Calculated properties

1. 4H-SiC (space group P63mc), Ag on Si's site, 4H polytype, charge +1, spin 1, on the hexagonal site of Si, about C1 symmetry, nucleus: C with 4 Si at 1.88 to 1.89 Å, 2.9 Å from the atom with the most spin, mean of 2 alike: DD-PBE0 on HSE06 geometries isotropic ¹³C hyperfine coupling a 6.24 MHz, axial ¹³C hyperfine coupling b (A∥ = a + 2b) 2.16 MHz, net spin on the atom (in its Voronoi cell) 0.039 electrons